Simulation summary

| Crystal | Case | Theory | Shortest interfacial H–Al bond, adsorbate H to surface Al [Å] |
|---|---|---|---|
| atomic H adsorbed on Al-terminated θ-CuAl2(001) precovered with 1.1 iPr-amd per nm² | 1.83 nm² cell, iPr-amd: N,N'-diisopropylacetamidinate | rev-vdW-DF2 | 1.62 |